DFT results

Calculations on gaseous Ga(OH)(Me-amd)2⁺ (doublet, cation of: bis(N,N'-dimethylacetamidinato)(hydroxo)gallium) with ωB97X-D3(BJ) yield a stockholder (Hirshfeld) charge on Ga of 0.56 e, a net Hirshfeld charge of the hydroxide ligand of -0.25 e, a least positive Hirshfeld charge on one N,N'-dimethylacetamidinato ligand of 0.06 e, a most positive Hirshfeld charge on one N,N'-dimethylacetamidinato ligand of 0.62 e, a Ga Hirshfeld spin population of 0.01 and an unpaired spin population on the hydroxyl ligand from Hirshfeld analysis of 0.01.